Simulation summary

KTiTe2 (P-6m2) by r2SCAN meta-GGA (remark: the magnetic order is undecided) => net moment 0.0 μB/atom
AgScSe₂ (R3m) by r²SCAN+D4 => net moment 0.0 μB/atom